Calculated properties

c-BN:Se (F-43m) with Se_N on 6.25% of N sites, 5.3×10²¹ cm⁻³, neutral dopants in a periodic supercell, undoped r2SCAN lattice parameters, without SOC by TASK on r2SCAN geometries (remark: not checked against measurements) => rms electron–defect scattering matrix element of the dopant multiplied by supercell volume Ω, for q = 1.74 Å⁻¹ at 0.00 eV from the conduction band edge 52 eV Å³
InGaZnO4 in the R3m structure with 11.1% V occupancy of the Ga positions (dopant density 1.4×10²¹ cm⁻³), crystal with separate Ga and Zn layers, neutral dopants in a periodic supercell, undoped r2SCAN lattice parameters, Cs site symmetry, without SOC by HSE06 on r2SCAN geometries (remark: not checked against measurements; another form is close in energy, and other methods may prefer it) => rms electron–defect scattering matrix element of the dopant multiplied by supercell volume Ω, for q = 0.73 Å⁻¹ at 1.51 eV from the conduction band edge 73 eV Å³
Ti-doped rutile GeO2 (P42/mnm) with 6.25% of the Ge sites substituted (2.2×10²¹ cm⁻³), neutral dopants in a periodic supercell, undoped r2SCAN lattice parameters, without SOC by LAK on r2SCAN geometries (remark: not checked against measurements) => rms electron–defect scattering matrix element of the dopant multiplied by supercell volume Ω, for q = 0.90 Å⁻¹ at 1.89 eV from the conduction band edge 39 eV Å³
InGaZnO4 (R3m) with Ta on 11.1% of the Ga sites (1.4×10²¹ cm⁻³), crystal with Ga and Zn in separate layers, periodic array of neutral dopants, at the undoped r2SCAN lattice, site symmetry m, no spin-orbit coupling by TASK on r2SCAN geometries (remark: not checked against measurements; another form is close in energy, and other methods may prefer it) => rms electron–defect scattering matrix element of the dopant multiplied by supercell volume Ω, for q = 0.73 Å⁻¹ at 1.51 eV from the conduction band edge 63 eV Å³
InP (F-43m) with Y on 6.25% of the In sites (1.2×10²¹ cm⁻³), periodic array of neutral dopants, at the undoped r2SCAN+rVV10 lattice, no spin-orbit coupling by DFT-r2SCAN (remark: not checked against measurements) => rms electron–defect scattering matrix element of the dopant multiplied by supercell volume Ω, for q = 1.07 Å⁻¹ at 0.81 eV from the conduction band edge 77 eV Å³
Zn2SnO4 (P4122) with a 3.12% W fraction on the Zn sublattice (7.7×10²⁰ cm⁻³), periodic neutral impurity centers of point group 2, first coordination shell of 6 O, pristine r2SCAN lattice vectors, non-SOC calculation by TASK on r2SCAN geometries (remark: not checked against measurements) => rms electron–defect scattering matrix element of the dopant multiplied by supercell volume Ω, for q = 0.63 Å⁻¹ at 1.11 eV from the conduction band edge 26 eV Å³
anatase TiO2 (I41/amd) with Cl on 3.12% of the O sites (1.8×10²¹ cm⁻³), periodic array of neutral dopants, at the undoped r2SCAN lattice, site symmetry m, no spin-orbit coupling by TASK on r2SCAN geometries (remark: not checked against measurements) => rms electron–defect scattering matrix element of the dopant multiplied by supercell volume Ω, for q = 0.66 Å⁻¹ at 0.12 eV from the conduction band edge 28 eV Å³
heavily I-doped In2O3 (Ia-3) with 2.08% substitution on the O sublattice (9.5×10²⁰ cm⁻³), neutral dopants in a periodic supercell, undoped r2SCAN lattice parameters, without SOC by LAK on r2SCAN geometries (remark: not checked against measurements) => rms electron–defect scattering matrix element of the dopant multiplied by supercell volume Ω, for q = 0.62 Å⁻¹ at 1.21 eV from the conduction band edge 31 eV Å³
InGaZnO4 (R3m) with F on 1% of the O sites (4.9×10²⁰ cm⁻³), crystal with Ga and Zn in separate layers, periodic array of neutral dopants, site beside 1 Ga and 3 Zn, at the undoped r2SCAN lattice, site symmetry 3m, no spin-orbit coupling by TASK on r2SCAN geometries (remark: not checked against measurements; another form is close in energy, and other methods may prefer it) => rms electron–defect scattering matrix element of the dopant multiplied by supercell volume Ω, for q = 0.50 Å⁻¹ at 0.80 eV from the conduction band edge 57 eV Å³
Ga-site-doped GaSb (F-43m) with 2.7×10²⁰ Si atoms per cm³ (1.56% of that sublattice), periodic dopant array, charge state q = 0, cell fixed to the undoped r2SCAN+rVV10 lattice, no SOC by LAK on r2SCAN geometries (remark: not checked against measurements) => rms electron–defect scattering matrix element of the dopant multiplied by supercell volume Ω, for q = 0.89 Å⁻¹ at 0.18 eV from the conduction band edge 140 eV Å³
titanium-doped P6₃mc ZnO with 1.39% substitution on the zinc sublattice (5.9×10²⁰ dopant atoms/cm³), neutral dopants in a periodic supercell, undoped r2SCAN lattice parameters, without SOC by LAK on r2SCAN geometries (remark: not checked against measurements) => rms electron–defect scattering matrix element of the dopant multiplied by supercell volume Ω, for q = 0.40 Å⁻¹ at 0.54 eV from the conduction band edge 59 eV Å³
InGaZnO4 in the R3m structure with 11.1% Lu occupancy of the Zn positions (dopant density 1.4×10²¹ cm⁻³), periodically doped crystal, Ga and Zn segregated by layer, neutral dopants, cell held at the pristine r2SCAN size and shape, no spin-orbit interaction by TASK on r2SCAN geometries (remark: not checked against measurements) => rms electron–defect scattering matrix element of the dopant multiplied by supercell volume Ω, for q = 0.73 Å⁻¹ at 1.51 eV from the conduction band edge 8 eV Å³
2H-MoTe2 (space group P63/mmc) with Re replacing 2% of the Mo atoms (2.6×10²⁰ cm⁻³), bulk layered crystal, periodic neutral dopants, undoped r2SCAN+rVV10 lattice, site symmetry mm2, no SOC by LAK on r2SCAN+rVV10 geometries (remark: not checked against measurements; another form is close in energy, and other methods may prefer it) => rms electron–defect scattering matrix element of the dopant multiplied by supercell volume Ω, for q = 0.71 Å⁻¹ at 0.00 eV from the conduction band edge 27 eV Å³
2H-MoS2 (P63/mmc) with Te on 2.08% of the S sites (7.7×10²⁰ cm⁻³), bulk layered crystal, periodic array of neutral dopants, at the undoped r2SCAN+rVV10 lattice, no spin-orbit coupling by TASK on r2SCAN+rVV10 geometries (remark: not checked against measurements) => rms electron–defect scattering matrix element of the dopant multiplied by supercell volume Ω, for q = 1.32 Å⁻¹ at 0.00 eV from the conduction band edge 64 eV Å³